{"compound": "trigonal TaHf2C2N", "space_group": "P-3m1, #164", "method": "MACE-MPA-0 (machine-learned potential)", "elastic constant C44 [GPa]": 200.5, "Poisson's ratio (Hill average)": 0.234, "longitudinal speed of sound in a polycrystal [km/s]": 6.416, "transverse speed of sound in a polycrystal [km/s]": 3.779, "elastic Debye temperature [K]": 549.4}
{"compound": "orthorhombic tin oxide (SnO)", "space_group": "Pmn21, #31", "system": "+1% strain applied along the [001] axis", "method": "PBEsol+D3(BJ)", "remark": "doubtful: it relaxed to a cell whose proportions differ from the given one's by over 8%", "lowest optical phonon at the zone centre (negative if imaginary) [cm⁻¹]": 84.74}